Calculated properties

Mo1 O6 W1 (space group #28) by DFT-HSE06 → mean distance from Mo to its 6 nearest neighbours 1.931 Å